Formula & Case & Method & Remark & Result \\
\hline
hydroxylated wurtzite ZnO(0001) with a bridging OH density of 5.6 × 10¹⁴ cm⁻² & O atom (in CHO; bonded to C, and to Zn of the surface) of reacted HCOOH (split into OH (on Zn) and CHO (on O and Zn)), adsorbate coverage of 0.92 per nm² & HSE06 ΔSCF on r2SCAN+rVV10 geometries & the slab has an unscreened polarization field; the slab's own field lowers the top's lines by roughly 0.2 eV against the substrate's; other products may be lower & core-level O 1s binding energy (from the vacuum level of the adsorbate-free surface, calibrated to one measured line) 535.48 eV; core-level O 1s binding-energy shift (relative to the substrate's own line) 2.37 eV \\
bare monoclinic HfO2(001) & surface O atom (bonded to H and 2 Hf; donating an H bond to O; level with the adsorbate-free surface's top heavy atom) beside reacted iPrOH (split into C3H7O (on Hf) and H (on O)), coverage 0.95 per nm² & r2SCAN ΔSCF on r2SCAN+rVV10 geometries & its lab check passed, but had no case like this; the surface is metastable, as it has a lower form; other products may be lower & core-level O 1s binding energy (from the vacuum level of the adsorbate-free surface, calibrated to one measured line) 537.29 eV; core-level O 1s binding-energy shift (relative to the substrate's own line) 1.25 eV; initial-state part of the O 1s shift (relative to the substrate's own line) 0.35 eV; final-state (screening) part of the O 1s shift (relative to the substrate's own line) 0.90 eV \\